First-principles data

- Si: the Si(001) surface with 1 Br, 1 Cl, 1 Si and 1 H added, structure 6e0ccf: DFT (r2SCAN) ΔE vs. initial structure -0.88 eV
- HfO2: polar orthorhombic HfO2 with 2 Si added, and 2 Hf and 1 O removed, in charge state +2, structure f61e4d: PBEsol ΔE vs. initial structure -0.85 eV